Calculated properties

With transition-state theory on r2SCAN+rVV10 (no better than guessing on published processes), we obtain for the initial uptake of tricarbonyl(trimethylenemethane)ruthenium after the inhibitor 2,2,6,6-tetramethyl-3,5-heptanedione (enol) (100 Pa; a full layer wherever it stays) on Ru(0001) (clean) vs. a-SiO2 (4.1 OH nm⁻²) (P_prec = 10 Pa) (remark: this method missed its lab check on sticking probabilities; first steps on ideal surfaces, not a film's selectivity; one patch of a glass that a learned potential made; the limits are for a further step that takes 1 s or no time; the reference surface relaxed to a lower form; the slab has a lower form; this approach missed its lab check on selectivity; uptake on Ru(0001) is rough; uptake on SiO2 is rough) a minimum log10 ratio of the uptake rate on Ru(0001) to that on SiO2 at 250 °C of -0.4, a minimum log10 ratio of the uptake rate on Ru(0001) to that on SiO2 at 350 °C of -0.2, a log10(uptake rate on Ru(0001) / uptake rate on SiO2) at 250 °C, upper limit of 1.8 and a log10(uptake rate on Ru(0001) / uptake rate on SiO2) at 350 °C, upper limit of 1.6.